DFT results

zinc-blende ZnS(110) with mixed molecular and dissociated H2S, one per top Zn, one third as SH and H, S atom (in C2H6S; bonded to H and C, and to Zn of the surface; donating an H bond to S) of reacted EtSH (bonded to the surface, from which H2S came loose), coverage 0.82 per nm²; r2SCAN+rVV10 (remark: the surface is metastable, as it has a lower form; other products may be lower); r(S-H): 1.37 Å; r(S-C): 1.83 Å; S–Zn(surf) bond length: 2.44 Å; H-to-acceptor separation in the H bond donated to sulfur: 2.39 Å; z − z(top heavy atom of the adsorbate-free surface): 0.0 Å
M-phase (P21/c) ZrO2 (-111) film with 6 layers of metal ions and vacuum on both sides, bare, doped with 1 Hf for Zr per 44 Å² cell, dopants in the second cation layer; r2SCAN on r2SCAN+rVV10 geometries (remark: not checked against measurements); solution energy (taking up monoclinic HfO2 and giving off monoclinic ZrO2): 0.003 eV per Hf; Δ(E_vac,near − E_vac,far) on doping (faces near to and far from the dopants): 0.02 eV
HF-mediated Si–O bond scission in the SiO2 model cluster SiF3-OSiH3 in water, 4 further explicit waters, etchant at 1 mol/L, associative path; ωB97M-V/SMD//B3LYP-D4 (remark: this method missed its lab check); ΔG of the product complex vs. separated reactants (25 °C): -7.5 kJ mol⁻¹
TiN(111)/m-HfO2(001)/TiN(111) stack, O atom (bonded to 3 Hf at 2.01 to 2.12 Å; 2.4 Å from the defect's centre; 3.2 Å into the monoclinic HfO2(001) from the electrode's outer plane) at interstitial H (0.9 Å outside the electrode's outer plane) in a stack; r2SCAN ΔSCF (remark: atoms' shifts narrowly missed their lab check; one small model of the interface; the oxide's binding energies are probably too high); O 1s XPS peak position in binding energy (E_F = 0, calibrated to one measured peak): 531.29 eV
decomposition of surface-bound AlCl3 to surface-bound AlCl2 and Cl on Ir(111) with 4.8 coadsorbed AlCl per nm², 1.03 nm² cell; optB88-vdW//rev-vdW-DF2 (remark: the same calculation in rev-vdW-DF2 missed its lab check on clean surfaces' barriers; an adsorbed state may be short-lived); intrinsic activation energy of the surface step, from the adsorbed reactant: 0.37 eV
TaN (P-62m, hexagonal), P interstitial defect, most stable site, P takes a site of N and pushes that atom out, P next to 5 N and 5 Ta, host N displaced off the lattice sites; r2SCAN meta-GGA; smallest ħω of the three localized P modes in a rigid host lattice: 58 meV; energy quantum of the second-highest of the three localised phosphorus vibrations with the host held fixed: 63 meV; ħω_max of the three P modes (fixed host): 65 meV
α-cristobalite SiO2(101) at a coverage of 4.9 NH2 nm⁻², band of the C-C stretch of CH3 bonded to C (mixed with the N-C stretch of CH2 bonded to C and N; the lower in wavenumber of 2 such; 2 modes per cell) at the reacting site after the step N-H* + Hf(NEtMe)4 → N-Hf(NEtMe)3* + HNEtMe, 1.6 nm² cell; DFT (PBEsol) (remark: not checked against measurements; one of several forms of this termination; the product may have lower forms); per-cell infrared absorption intensity for light polarized normal to the surface: 18 km/mol
bare (0001) surface of α-Al2O3, ligand transfer O* + MoF6 → O-MoF5* + F*, which hands F to a top Al atom (originally bonded to 3 O), 1.37 nm² cell; r2SCAN+rVV10 (remark: other bonds change too); change in zero-point energy from the adsorbed state to the transition state: -0.02 eV; zero-point energy correction to the transition-state energy, relative to the separated reactants: 0.01 eV
the reaction CH3CH(CH3)OH* → CH3CH(CH2)OH* + H* on Ru(0001) precovered with 4.9 C2H5 per nm², 1.02 nm² cell; harmonic transition-state theory on optB88-vdW//rev-vdW-DF2 (remark: the same calculation in rev-vdW-DF2 missed its lab check on clean surfaces' barriers; the layer has a lower arrangement that the search missed; the search may have missed a lower arrangement of the layer; any barrier to entering the layer is left out; may be too fast, as any rise to the separated fragments isn't counted); log10 of the reactive sticking coefficient at 300 °C, neglecting site blocking by the layer: -6.7
monoclinic ZrO2 (P21/c), interstitial F, charge -1, C1 symmetry; r2SCAN meta-GGA; shortest defect bond length d_F-Zr from a single-k-point calculation in the 72-site supercell: 2.172 Å; total spin moment m_spin: 0 Bohr magnetons
gas-phase addition reaction Rh[MeC(NMe)2](CO)2 + H2S → RhH[MeC(NMe)2](SH)(CO)2, Me-amd: N,N'-dimethylacetamidinate; ωB97M-V//ωB97X-D3(BJ) (remark: this method missed its lab check on transition metals' reaction enthalpies; a species has a lower, rearranged form); ΔH_rxn at 298 K: 10.4 kJ mol⁻¹; ΔG_rxn (100 °C, 1 bar): 67.9 kJ mol⁻¹; ΔG_rxn (200 °C, 1 bar): 83.5 kJ mol⁻¹; ΔG_rxn (300 °C, 1 bar): 98.9 kJ mol⁻¹; ΔG_rxn (400 °C, 1 bar): 114.1 kJ mol⁻¹
2H-MoTe2 (P63/mmc), interstitial Ta; r2SCAN+rVV10; Ta–Mo nearest-neighbour bond length for charge 0: 2.63 Å; Ta–Mo nearest-neighbour bond length for charge -1: 2.62 Å
CoCl2(10-14) with one added CoCl2 unit, reaction Co* + 2 Cl* + NMe3(g) → CoCl2(NMe3)(g) at the added Co atom (originally bonded to 4 Cl), 1.49 nm² cell; RPBE//r2SCAN+rVV10 (remark: not checked against measurements; its electronic state is in doubt); overall reaction energy per atom removed: -0.52 eV
(100)-oriented freestanding β-Ga2O3 (C2/m) film 6 cation layers thick, indexed on a 12.2 × 3.0 × 5.8 Å cell, 2×1 cell, bare, doped with 2 Zn for Ga and 1 O vacancy per 35 Å² cell, dopants in the second cation layer; PBEsol on r2SCAN+rVV10 geometries (remark: not checked against measurements); solution energy (taking up wurtzite ZnO and giving off β-Ga2O3): 0.754 eV per Zn; Δ(E_vac,near − E_vac,far) on doping (faces near to and far from the dopants): -0.08 eV
amorphous In-Zn oxide (In:Zn = 1:1), O atom (of a hydroxyl; neighbours Zn at 2.00 Å (which has 4 O), In at 2.20 Å (5 O), In at 2.22 Å (5 O); H at 1.009 Å; 1.01 Å from the defect) at an O vacancy holding two H (charge +2; as one H on metal and a hydroxyl; the missing O was bonded to 2 In and 2 Zn; nearest metals Zn at 1.9 Å, In at 2.1 Å, Zn at 2.6 Å, In at 3.0 Å and In at 3.6 Å); r2SCAN ΔSCF (remark: a learned potential made the glass; without the cell's charged background, about 0.2 eV higher per unit of positive charge); ΔBE(O 1s) relative to the O mean in the defect-free film: 1.59 eV
reduced-density amorphous InGaZnO4 (ρ = 5.24 g cm⁻³), O atom (neighbours Ga at 1.83 Å (which has 3 O), Ga at 1.84 Å (4 O), Zn at 2.03 Å (4 O); 3.08 Å from the defect) at an O vacancy holding one H (charge 0; as H on metal; the missing O was bonded to 1 In, 1 Ga and 1 Zn; nearest metals In at 1.5 Å, Ga at 1.8 Å, Zn at 2.2 Å, Zn at 3.4 Å and Zn at 3.5 Å); HSE06 on r2SCAN geometries (remark: not checked against measurements; a learned potential made the glass; this form is never the stable one in HSE06); isotropic hyperfine interaction constant of the ¹⁷O nucleus: -80.0 MHz; smallest-magnitude principal value of the ¹⁷O hyperfine tensor: -69.0 MHz; intermediate-magnitude principal value of the ¹⁷O hyperfine tensor: -70.0 MHz; principal ¹⁷O HFCC (largest in magnitude): -101 MHz